DFT results

r2SCAN meta-GGA run on CdZnO2 [I-42d, tetragonal] finished: unit cell dimension a = 4.872 Å, lattice constant c = 9.319 Å
r²SCAN+D3(BJ)-ATM run on YScIn2N4 [Cmmm, orthorhombic], neutral missing Y atom (v_Y), calculated in a cell of 32 atoms finished: computed maximum bandgap in the neighbourhood of the Fermi energy = 0.618 eV, computed energy separation between the highest filled and lowest empty states = 0.000 eV
GGA-PBEsol run on BaCo2B2 [I4/mmm, tetragonal] finished: electronic density of states near the Fermi level (within about 0.4 eV) = 0.415 states/eV per atom
GGA-PBEsol run on IrSiTe [P21/c], (100) surface, 5.8 Å film finished: ionisation energy = 5.25 eV
optB86b-vdW run on GaAl6P6As [R3m], neutral P vacancy (site 2 of 6), 42-atom cell (remark: doubtful) finished: total spin moment per cell = 0.366 μ_B, largest on-site spin moment = 0.043 μ_B
r2SCAN meta-GGA run on Ni6Cu4Sn3Bi [Cm, monoclinic] finished: electronic density of states near the Fermi level (within about 0.4 eV) = 0.511 states/eV per atom
PET-MAD-S 1.6 (machine-learned potential) run on MgY2Pt3Ge4 [P-4m2], neutral Y vacancy, 30-atom cell, from the pure elements finished: defect formation energy = 4.23 eV
r2SCAN meta-GGA run on K2NaGaI4 [P2/m], neutral I vacancy (next to 2 Ga, 3 K and 1 Na), 32-atom cell finished: computed maximum bandgap in the neighbourhood of the Fermi energy = 1.855 eV, computed energy separation between the highest filled and lowest empty states = 1.036 eV
HSE06 hybrid DFT run on Cd5ZnSe4Te2 [Cm, monoclinic] finished: computed maximum bandgap in the neighbourhood of the Fermi energy = 1.329 eV, computed energy separation between the highest filled and lowest empty states = 1.329 eV
SCAN run on AgAl3In2Se8 [P-4, tetragonal] finished: computed band gap = 1.03 eV
GGA-PBEsol run on VPt8 [I4/mmm, tetragonal], substitutional Li impurity at the Pt site (Li_Pt) (next to 10 Pt and 2 V), site fraction 1/24 finished: unit cell dimension a = 8.236 Å, lattice constant c = 3.867 Å, average nearest-neighbor distance at the 12-coordinate dopant site = 2.698 Å, relative variation of the volume per atom = -0.977 %
GGA-PBEsol run on ZrRuIn, (010)-oriented film, thickness ≈ 12 Å, indexed as {001} in the underlying tetragonal cell, Zn substituted for the outermost In finished: work function = 3.12 eV